Computed values

When Pb2STe in P4/nmm (at 4.5 GPa) is calculated with PBEsol (remark: doubtful: the gap is so narrow that the bands may be crossed or inverted), the calculated smallest direct gap is 0.080 eV.
When the magnesium zinc selenide Mg6ZnSe7 in #166 is calculated with MACE-MPA-0 (machine-learned potential), the shear modulus (Hill average) is 37.86 GPa, the Young's modulus (Hill average) is 94.53 GPa, the elastic constant C11 is 115.3 GPa, the elastic constant C12 is 38.41 GPa, the elastic constant C13 is 34.26 GPa and the elastic constant C33 is 118.9 GPa.